First-principles data

We ran r²SCAN+rVV10 on Al2CaSr2Sb4 (C2/m) and found that its ratio of bulk modulus to shear modulus is 1.88, its longitudinal wave velocity is 3.81 km/s, its transverse sound velocity is 2.12 km/s, its vm is 2.37 km/s, its Debye characteristic temperature is 226 K and its minimum lattice thermal conductivity is 0.46 W m⁻¹ K⁻¹.
When Ga3RhBa2 (P63/mmc) is calculated with r2SCAN meta-GGA, the elastic stiffness C11 is 53.9 GPa, the elastic stiffness C12 is 21.9 GPa, the elastic stiffness C13 is 37.7 GPa, the elastic stiffness C33 is 130 GPa and the elastic stiffness C44 is 33.2 GPa.
We ran r²SCAN+rVV10 on PbN2H6Br2 (C2/m) and found that its mh* along c is 1.4 m₀, its hole mass along the b-axis is 3.5 m₀ and its hole effective mass perpendicular to the bc plane is 4.8 m₀.
When Au8Ag4Sb (Pmm2) is calculated with r2SCAN meta-GGA, the antimony 5p occupation number per atom is 3.5 and the mean energy of the filled antimony 5p states measured from the Fermi level is -3.46 eV.
When Al3W2Y4C3 (C2/c) is calculated with r2SCAN meta-GGA, the ΔHf is -0.41 eV/atom.
We ran r2SCAN meta-GGA on Al2GaZn5 (Immm) and found that its Ga-site Vzz is -6.82 ×10²¹ V/m², its asymmetry parameter η of the Ga EFG tensor is 0.89, its Ga NQCC (absolute value) is 28.2 MHz, its highest-frequency Ga NQR line is 15.8 MHz, its Al-site Vzz is 0.74 ×10²¹ V/m² and its asymmetry parameter η of the Al EFG tensor is 0.80.
We ran r2SCAN meta-GGA on Pa2BiTlO8 (I-4) and found that its thallium 6s occupation number per atom is 0.8, its band center ε_6s − E_VBM of occupied Tl states is -6.07 eV, its thallium 6p occupation number per atom is 0.7, its band center ε_6p − E_VBM of occupied Tl states is -3.81 eV, its bismuth 6s occupation number per atom is 1.8 and its band center ε_6s − E_VBM of occupied Bi states is -7.88 eV.
When CH8BN (Pnma) is calculated with r²SCAN+rVV10, the electron effective mass along b is 0.72 m₀, the electron effective mass along the a axis is 0.77 m₀ and the electron effective mass along the c axis is 1.0 m₀.
We ran r2SCAN meta-GGA on InZn2SbO6 (C2/c) and found that its In NQCC (absolute value) is 342 MHz, its highest-frequency In NQR line is 57.0 MHz, its Sb-site Vzz is -9.65 ×10²¹ V/m², its asymmetry parameter η of the Sb EFG tensor is 0.03, its Sb NQCC (absolute value) is 127 MHz and its highest-frequency Sb NQR line is 38.0 MHz.
When CrPSe3 (P-1) is calculated with r²SCAN+rVV10, the mean Bader charge on chromium atoms is 1.22 e, the mean Bader charge on phosphorus atoms is 0.37 e and the mean Bader charge on selenium atoms is -0.53 e.
When ZnNb4Ti4 (I4/mmm) is calculated with r2SCAN meta-GGA, the bulk modulus B0 is 140 GPa.
We ran r2SCAN meta-GGA on Ge3PO4F3 (R3) and found that its convex hull distance ΔE_hull is 24 meV atom⁻¹, its crystal binding energy relative to isolated atoms is 4.63 eV/atom and its D_calc is 3.47 g/cm³.
We ran r2SCAN meta-GGA on Zn4Ag4Sc3 (Immm) and found that its closest Zn–Zn contact distance is 2.49 Å, its Ag–Zn nearest-neighbor distance is 2.58 Å, its Sc–Ag nearest-neighbor distance is 2.98 Å and its Sc–Zn nearest-neighbor distance is 3.01 Å.
When Fe7P6O24 (P-1) is calculated with r²SCAN+U, the elastic stiffness C24 is 1.0 GPa, the elastic stiffness C25 is -8.1 GPa, the elastic stiffness C26 is -1.7 GPa, the elastic stiffness C34 is -6.6 GPa, the elastic stiffness C35 is -5.0 GPa and the elastic stiffness C36 is -2.9 GPa.
When Ir5Fe (P4/mmm) is calculated with r2SCAN meta-GGA, the volume is 13.9 Å3/atom.
When Hf2SbTe2 (R-3m) is calculated with r²SCAN+rVV10, the ε1 at 633 nm is 8.3 and the absorptive part ε2 of the complex permittivity for 633 nm light is 6.6.
When Cu5Ti (Cmmm) is calculated with r2SCAN meta-GGA, the optical reflectivity R at 450 nm is 60 %, the optical reflectivity R at 550 nm is 51 %, the optical reflectivity R at 633 nm is 49 % and the optical reflectivity R at 650 nm is 49 %.
When BaCr3B4O12 (R32) is calculated with r²SCAN+U, the shear modulus μ is 72.1 GPa, the Young's modulus of elasticity is 189 GPa, the Poisson's coefficient ν is 0.31, the D_calc is 4.30 g/cm³, the inverse volume compressibility is 157 GPa and the universal anisotropic index is 1.1.
When Pt6CrZr (P4/mmm) is calculated with r2SCAN meta-GGA (remark: metallic, and in good metals electrons carry most of the heat), the ratio of bulk modulus to shear modulus is 2.40, the longitudinal wave velocity is 4.57 km/s, the transverse sound velocity is 2.37 km/s, the vm is 2.65 km/s, the Debye characteristic temperature is 316 K and the minimum lattice thermal conductivity is 0.83 W m⁻¹ K⁻¹.
When C12H10O2 (P21/c) is calculated with r²SCAN+rVV10, the conduction-band density-of-states effective mass is 4.2 m₀, the effective density of states at the conduction band edge at 300 K is 2.1e+20 per cm³, the energy difference between the first and second conduction bands is 0.02 eV, the hole effective mass is 5.6 m₀, the hole DOS effective mass is 5.7 m₀ and the effective density of states for holes at T = 300 K is 3.5e+20 per cm³.
We ran r2SCAN meta-GGA on Nb3ZrMg4N8 (R-3m) and found that its bare Drude plasma energy is 4.35 eV, its lowest principal unscreened plasma frequency is 2.60 eV, its lowest-energy plasmon is 1.76 eV, its width of the transparency window above the plasmon is 0.57 eV, its solar energy absorption of an opaque layer is 56 % and its visible transmittance T_vis at a film thickness of 10 nm is 84 %.
When IrRuHf2 (P4/mmm) is calculated with r2SCAN meta-GGA, the Hf–Ir nearest-neighbor distance is 2.81 Å and the Hf–Ru nearest-neighbor distance is 2.81 Å.
We ran r2SCAN meta-GGA on Sn2In6Au (P-62m) and found that its small-sphere absorption in water over the 400–700 nm range is 6.3 μm²/μm³ and its small-sphere absorption in water over the 700–1350 nm range is 1.8 μm²/μm³.
We ran r2SCAN meta-GGA on PtNiMg2 (Fm-3m) and found that its D(EF) is 0.34 per eV per atom.
When IrY3O6 (R-3) is calculated with r2SCAN meta-GGA, the shear modulus μ is 37.0 GPa, the Young's modulus of elasticity is 99.2 GPa, the Poisson's coefficient ν is 0.34, the D_calc is 6.83 g/cm³, the inverse volume compressibility is 46.6 GPa and the universal anisotropic index is 14.
We ran r2SCAN meta-GGA on Cu2LiRb3F9 (P-3m1) and found that its average Bader volume of Rb is 21.0 Å3, its average Bader volume of Li is 3.4 Å3, its average Bader volume of Cu is 7.9 Å3 and its average Bader volume of F is 13.2 Å3.
We ran r2SCAN meta-GGA on Ti3ScSb2 (I4mm) and found that its shear modulus μ is 48.3 GPa, its Young's modulus of elasticity is 123 GPa, its Poisson's coefficient ν is 0.28, its D_calc is 5.96 g/cm³, its inverse volume compressibility is 90.0 GPa and its universal anisotropic index is 0.96.
When ScZr4N4 (I4/m) is calculated with r2SCAN meta-GGA, the small-sphere absorption in water over the 400–700 nm range is 26 μm²/μm³ and the small-sphere absorption in water over the 700–1350 nm range is 5.2 μm²/μm³.
When CsBi(SeO4)2 (R-3) is calculated with HSE06 hybrid DFT, the calculated minimum direct band gap is 4.88 eV, the calculated band-gap energy (incl. SOC) is 4.29 eV and the calculated minimum direct band gap with spin-orbit coupling is 4.34 eV.
We ran r²SCAN with spin–orbit coupling on NiYLiGe (F-43m) and found that its VB spin splitting is 14 meV and its SOC-induced conduction-band spin splitting is 0.00 meV.
When SnTlSe3 (P-1) is calculated with r²SCAN+rVV10, the volume is 29.2 Å3/atom.
When VSe2 (vanadium diselenide) (P-6m2) is calculated with r²SCAN+rVV10, the electron eff. mass (ab plane) is 0.86 m₀.